Simulation summary

We ran r2SCAN+rVV10 on polar orthorhombic (Pca21) HfO2 with La on 6.25% of the cation sites and compensating vacancies on 1.56% of the O sites ((111) film at 0% biaxial strain, one quasi-random Hf30La2O63 cell, uniform polarization reversal with oxygen crossing the cation planes, through Pbcm) and found that its transition-state cell volume normalized per cation site is 33.26 Å^3 and its computed band-gap energy (at the transition state) is 3.97 eV.